Simulation summary

formula  symmetry  case  method  remark  E_b(solute–vacancy), with E_b > 0 for attraction [eV]
cubic NbC  Fm-3m, no. 225  vacancy-mediated migration of germanium, substitutional on the C site, paired with V_C  optB86b-vdW on r²SCAN geometries  not checked against measurements  -0.02
MoSi2  I4/mmm  Ca migration by the vacancy mechanism, on Si's site, paired with a vacancy of Si  optB86b-vdW on r²SCAN geometries  not checked against measurements; may not be converged with the cell's size  0.89